{"formula": "Li2La2Ti3O10", "sg": "I4/mmm", "case": "at 12 GPa", "xc": "PBEsol", "calculated bandgap [eV]": 1.83, "measured": "Li2La2Ti3O10 (I4/mmm) at ambient pressure: band gap 3.64 eV (powder)"}
{"formula": "cubic aluminum phosphide", "xc": "HSE06", "calculated bandgap [eV]": 2.41, "measured": "band gap 2.45 eV (300 K, indirect)"}
{"formula": "cubic ruthenium tetroxide", "case": "pressure: 0.5 GPa", "xc": "HSE06@PBE", "calculated bandgap [eV]": 3.67}
{"formula": "WMo3S4Se4", "sg": "Pm", "case": "+1% biaxial strain in the (001) plane", "xc": "GFN1-xTB (tight binding)", "remark": "doubtful: it relaxed to a cell whose proportions differ from the given one's by over 8%", "calculated bandgap [eV]": 0.69}
{"formula": "SnVSe2S2", "sg": "P3m1", "xc": "r²SCAN+rVV10", "calculated bandgap [eV]": 0.00}
{"formula": "ordered PtS0.5Se1.5", "case": "nanosheet", "xc": "PBE+D3(BJ)", "calculated bandgap [eV]": 0.28}
{"formula": "La2Co3Cu3", "sg": "Pmmm", "case": "-1.2% biaxial strain in the (001) plane", "xc": "LDA", "calculated bandgap [eV]": 0.00}
{"formula": "InCaRbP2", "sg": "P-4m2", "case": "+2.4% isotropic strain within the (001) plane", "xc": "GW (G0W0 from PBE)", "calculated bandgap [eV]": 1.45}